At the DFT (PBEsol) level, V₃Fe₂ in P4/mmm shows a θD from elastic constants of 444.2 K.
At the HSE06 hybrid DFT level, a neutral C monovacancy in CsCoC₄O₄ in I-4 (40-atom supercell) shows a mean radial shift ⟨Δr⟩ of the defect's first neighbours (negative if inward) of -0.722 Å and a largest host-atom relaxation distance of 1.355 Å.
At the r²SCAN+rVV10 level, a neutral Ni monovacancy (site 4 of 4) in RhCoNi₄Al₆ in Pmm2 (vs. pure elements, 24 atoms/cell) (remark: doubtful: it includes the strain energy of another functional's geometry) shows an E_form of 1.12 eV.
At the r2SCAN meta-GGA level, ScIr2NiB in P4/mmm shows a D(E) averaged from about 0.4 eV below to about 0.4 eV above EF of 0.296 states/eV per atom.
At the SOGGA11 level, a neutral Zr-on-Ni antisite (site 4 of 4) in Zr2FeNi9 in P4/mmm (48-atom cell, from the pure elements) (remark: doubtful: it includes the strain energy of another functional's geometry) shows an E_form of 1.57 eV.
At the DFT (PBEsol) level, the (11-20) face of ScTe in P6₃/mmc (film 6.1 angstroms in thickness) shows a vacuum work function of 3.37 eV.
At the r2SCAN meta-GGA level, V2CrRh5 in Amm2 (remark: not the ground state) shows a formation energy per atom of -0.34 eV atom⁻¹.
According to HSE06 hybrid DFT, a Sb dopant on an As site (9-fold site) in ScRh₆As₄ in P-6m2 (1 out of 12) has a substitution energy E_sub of 0.40 eV.
At the HSE06 hybrid DFT level, Cd₄ZnSTe₄ in R3m shows a V/N of 32.0 Å3/atom.
According to HISS, the (100) face of Cu₂SiS₃ in Imm2 (film 10.9 angstroms in thickness) has a theoretical E_gap of 2.09 eV. When bulk Cu2SiS3 (phase not stated) is measured, the band gap is 2.56 eV.
According to GAM, the (010) face of HfZrSn in Pnma (film 9.6 angstroms in thickness) (remark: doubtful: it includes the strain energy of another functional's geometry) has a surface energy σ of 1.90 J/m².
At the DFT (PBEsol) level, AgSnBi in R-3m shows a V/N of 28.0 Å3/atom.
At the DFT (PBEsol) level, Ga substituting for Cd in CdHgSTe in Cm (under +1.5% of biaxial strain in the (11-20) plane (on the ordered crystal's own axes), 12.5% Ga) shows a theoretical energy gap between occupied and unoccupied states of 0.000 eV.
At the DFT (PBEsol) level, Ti₃Mn₅In in Imm2 shows a V/N of 12.9 Å3/atom.
According to HSE06 hybrid DFT, a 2D sheet of SbS₂ (remark: doubtful: the cell's symmetry or starting geometry may have kept it from a lower structure) has a lattice parameter a of 3.928 Å and a lattice constant b of 13.77 Å.
At the mBEEF level, an I dopant on a Se site (site 1 of 2) in BaGa₂Se₄ in Cccm (1 out of 16) (remark: doubtful: it includes the strain energy of another functional's geometry) shows a substitution energy E_sub of 1.74 eV.
According to PET-MAD-S 1.6 (machine-learned potential), SrAuSn2 in Cmcm has a V/N of 27.8 Å3/atom.
At the SCAN+rVV10 level, the (110) face of ScPt₂In in P4/mmm (film 21.9 angstroms in thickness) (remark: doubtful: it includes the strain energy of another functional's geometry) shows a surface energy σ of 1.15 J/m².
According to HSE06 hybrid DFT, the (100) surface of ZrAl2Si in I4/mmm (9.6 Å film) has a D(E) averaged from about 0.2 eV below to about 0.2 eV above EF of 0.230 states/eV per atom.
At the SOGGA level, the (110) surface of RuRhZnSn in F-43m (6.5 Å film) shows a theoretical E_gap of 0.00 eV.
At the HISS level, ordered Rb₀.₆Li₀.₄I in Immm shows a theoretical E_gap of 4.82 eV.
According to r2SCAN meta-GGA, an Ag dopant on a Rh site in skutterudite RhP₃ (1 out of 8) has a lattice parameter a of 8.074 Å, an average distance from the dopant site to its 6 nearest neighbors of 2.501 Å and a relative variation of the volume per atom of 1.784 %.
According to OFR2, a neutral Sr monovacancy in SrIn₅ in F-43m (24-atom supercell) (remark: doubtful) has a D(E) averaged from about 0.4 eV below to about 0.4 eV above EF of 0.500 states/eV per atom.
At the r2SCAN meta-GGA level, PtPdTeSe3 in Pc shows a D(E) averaged from about 0.4 eV below to about 0.4 eV above EF of 0.274 states/eV per atom.